When ordered Mg₀.₂₅Zn₀.₇₅Se [Pm] is calculated with r2SCAN+D3(BJ)-ATM (remark: doubtful: it includes the strain energy of another functional's geometry), the formation energy is -1.0 eV per atom.
We ran r2SCAN on Sc6NiRu2Ir3 [C2/m] (+3% uniaxial strain along [010], other dimensions held) and found that its lowest optical phonon at the zone centre (negative if imaginary) is 101.6 cm⁻¹.
When Mo₃TaTi₂ [Cmmm] (+1% [100] uniaxial strain) is calculated with PET-OMAD-S (machine-learned potential), the volume is 16 Å³ per atom.
We ran r2SCAN on BrCsI₂ [R-3m] and found that its electron effective mass is 0.77 electron masses.
When Sr2GeAl7 [P-4m2] is calculated with PBEsol (remark: doubtful), the resistivity from phonons at 300 K (along c) is 162.7 μΩ cm.
We ran OFR2 on ilmenite-type O₃SnTi [R-3] and found that its computed smallest direct gap is 1.773 eV.
We ran r2SCAN on Ca3Sn2PbS6 [C2/m] and found that its formation energy is -1.5 eV per atom.
When stannite-type Cu₂GeSe₄Zn (+5.4% shear, axes [001] and [100]) is calculated with BEEF-vdW, the lowest optical phonon at the zone centre (negative if imaginary) is 57.16 cm⁻¹.
We ran PET-OMat-S (machine-learned potential) on BaCuGe₂ [R-3m] and found that its formation energy is -0.3 eV per atom.
We ran HSE06 on D019 Ti3Sn [P63/mmc] (remark: without LO-TO splitting) and found that its highest zone-center phonon is 284 cm⁻¹.
We ran r2SCAN+SOC on ordered InAs₀.₈Sb₀.₂ [I-4] and found that its computed band gap is 0.0 eV.
We ran PBEsol on NaAsF6 [R-3] (remark: without LO-TO splitting) and found that its highest zone-center phonon is 669 cm⁻¹.